DFT (r2SCAN) run on NiSrSO2 in Cmcm, #63 finished: enthalpy of formation = -1.53 eV per atom
hybrid DFT (HSE06) run on In3Pt2 in P-3m1, #164, substitutional Y on the In site (YIn) (11-fold site), on 1 of 18 sublattice sites finished: electronic density of states near the Fermi level (within about 0.4 eV) = 0.205 states/eV per atom
DFT (r2SCAN) run on D019 Ir3W in P63/mmc, #194, substitutional Na on the Ir site (NaIr), on 1 of 18 sublattice sites finished: electronic density of states near the Fermi level (within about 0.4 eV) = 0.528 states/eV per atom
LC-ωPBE run on K2PbHfSe4 in P2/m, neutral Pb vacancy, 32-atom cell (remark: doubtful) finished: theoretical width of the largest electronic gap close to E_F = 4.358 eV, theoretical energy gap between occupied and unoccupied states = 4.358 eV
HISS run on PdPt2Y in P4/mmm, #123, neutral Pd self-interstitial (Pd_{i}), 32 atoms per supercell finished: electronic density of states near the Fermi level (within about 0.4 eV) = 0.321 states/eV per atom
DFT (r2SCAN) run on NbS in P3m1, #156, substitutional Al on the Nb site (AlNb), on 1 of 18 sublattice sites finished: ΔE_sub = 1.75 eV
DFT (r2SCAN) run on PtCo4Ti in F-43m, #216 (remark: doubtful) finished: electronic density of states near the Fermi level (within about 0.4 eV) = 1.049 states/eV per atom, electron spin polarization in an energy window around E_F = -56.66 %, highest spin magnetic moment among all atomic sites = 1.882 Bohr magnetons
MGGAC run on Zn3Mg4O7 in R3, #146, neutral Zn vacancy (VZn), 28 atoms per supercell finished: total spin moment m_s of the cell = 1.999 Bohr magnetons, highest spin magnetic moment among all atomic sites = 0.235 Bohr magnetons
hybrid DFT (HSE06) run on Zn3Hg2S3Se2 in R3m, #160, neutral Se-on-S antisite defect (SeS) (site 1 of 3), 40 atoms per supercell, pure elements as reference (remark: doubtful: it includes the strain energy of another functional's geometry) finished: defect formation enthalpy ΔH_f = 0.05 eV
DFT (r2SCAN) run on ordered Hg0.25Zn0.75S in P-43m, #215, substitutional Br on the S site (BrS), on 1 of 16 sublattice sites finished: cell length a = 5.576 angstrom, average distance from the dopant site to its 4 nearest neighbors = 2.742 angstrom, relative variation of the volume per atom = 3.044 %
rVV10 run on AsTeS2 in P1, #1 finished: enthalpy of formation = -0.10 eV per atom
DFT (r2SCAN) run on TiBaO3 in Amm2, #38, substitutional Mg on the Ti site (MgTi), on 1 of 8 sublattice sites (remark: doubtful: the moment doesn't fit the electron count, so bands are partly filled on this k-mesh) finished: total spin moment m_s of the cell = 0.576 Bohr magnetons, highest spin magnetic moment among all atomic sites = 0.098 Bohr magnetons
DFT (r2SCAN) run on chalcopyrite ZnGeP₂, B-for-Zn substitution, sublattice concentration 1/10 finished: cell length a = 5.390 angstrom, cell length c = 10.72 angstrom, average distance from the dopant site to its 4 nearest neighbors = 2.054 angstrom, relative variation of the volume per atom = -2.171 %
hybrid DFT (HSE06) run on Hg3CdSSe3 in Amm2, #38 finished: mixing energy relative to Cd4SSe3 and Hg4SSe3 in the Amm2 structure = -3.871 meV/atom
DFT (LDA) run on SnAg2BeSe4 in I-42m, #121 finished: theoretical energy gap between occupied and unoccupied states = 0.000 eV
DFT (r2SCAN) run on MgVO3 in Cmcm finished: theoretical width of the largest electronic gap close to E_F = 2.019 eV, theoretical energy gap between occupied and unoccupied states = 1.810 eV
r²SCAN+D4 run on AlLiFr2F6 in P-3m1, #164, neutral F vacancy (VF), 30 atoms per supercell finished: total spin moment m_s of the cell = 1 Bohr magnetons, highest spin magnetic moment among all atomic sites = 0.058 Bohr magnetons
r²SCAN+SOC run on LaRhPdGa2 in I-4m2, Au substituting for Pd, 1 in 5 finished: electronic density of states near the Fermi level (within about 0.4 eV) = 0.605 states/eV per atom
MACE-MPA-0 (machine-learned potential) run on Mg2BaS3 in Immm, #71 finished: B_0 = 53 GPa
PBEsol+DMFT run on Ti2NbMn3 in P4/mmm finished: long-time d-shell moment in the paramagnet (maximum over sites) = 1.166 Bohr magnetons, highest instantaneous on-site magnetic moment of the d electrons = 2.319 Bohr magnetons
DFT (PBEsol) run on CuPdPt2Sc4 in R-3m, #166, neutral Pd-on-Pt antisite defect (PdPt), 32 atoms per supercell finished: electronic density of states near the Fermi level (within about 0.4 eV) = 0.675 states/eV per atom
HSE12+SOC run on In3Zr2Sc(100) surface in Cmmm, #65, t_film = 4.4 Å finished: electronic density of states near the Fermi level (within about 0.2 eV) = 0.434 states/eV per atom
DFT (PBEsol) run on ReAgKBr3Cl3 in P1, #1 (remark: doubtful) finished: m_h* (harmonic average over directions) = 2.396 m_0
DFT (LDA) run on AcHO2(010) surface in P21/m, #11, t_film = 12.2 Å finished: conduction band minimum below the vacuum level = 1.59 eV
hybrid DFT (HSE06) run on Sn4Rh3, (100) surface slab, t ≈ 12 Å, outermost Rh atoms replaced with Ni finished: theoretical band gap = 0.00 eV
DFT (LDA) run on NiB in Cmcm, O substituting for B, 1 in 12 (remark: doubtful: it includes the strain energy of another functional's geometry) finished: ΔE_sub = 0.65 eV
r²SCAN+rVV10 run on NiTa2Si2 in C2/m, #12 finished: electronic density of states near the Fermi level (within about 0.2 eV) = 0.164 states/eV per atom
DFT (r2SCAN) run on Si6GeSn5 in Cm, #8, neutral Ge-on-Sn antisite defect (GeSn) (site 3 of 5), 36 atoms per supercell finished: mean radial displacement of the defect's first coordination shell (positive outward) = -0.129 angstrom, maximum atomic displacement in the host lattice = 0.167 angstrom
r²SCAN+rVV10 run on PtNi5PdGe4 in P3m1, #156, neutral Ni vacancy (VNi) (next to 6 Ge, 4 Ni and 1 Pt), 33 atoms per supercell finished: electronic density of states near the Fermi level (within about 0.4 eV) = 0.495 states/eV per atom
DFT (r2SCAN) run on Ca2Ba2As2O in I4/mmm, #139, substitutional Ge on the As site (GeAs), on 1 of 10 sublattice sites finished: cell length a = 4.732 angstrom, cell length c = 16.93 angstrom, average distance from the dopant site to its 9 nearest neighbors = 3.342 angstrom, relative variation of the volume per atom = 0.447 %
HSE06+D3(BJ) run on Hf4S3Se4Te in P3m1 finished: electronic density of states near the Fermi level (within about 0.4 eV) = 0.146 states/eV per atom, polycrystalline shear modulus in the Voigt-Reuss-Hill approximation = 30.73 GPa, VRH Young's modulus = 74.24 GPa, elastic tensor component C11 = 127.2 GPa, elastic tensor component C12 = 21.38 GPa, elastic tensor component C13 = 13.61 GPa
DFT (r2SCAN) run on Bi2S3O12 in C2/c, #15, substitutional Sb on the Bi site (SbBi), on 1 of 4 sublattice sites (remark: doubtful: the cell isn't fully relaxed) finished: ΔE_sub = 0.85 eV